Simulation summary

- gaseous La(NH2)(NEtMe)2⁺, doublet, cation of: amidobis(ethylmethylamido)lanthanum: ωB97X-D3(BJ) Hirshfeld partial charge on lanthanum 0.91 e, Hirshfeld charge of the amido ligand -0.25 e, least positive Hirshfeld charge on one ethylmethylamido ligand -0.07 e, most positive Hirshfeld charge on one ethylmethylamido ligand 0.41 e, Hirshfeld spin population ρ_spin(La) 0.02, Hirshfeld spin population of the amido group 0.02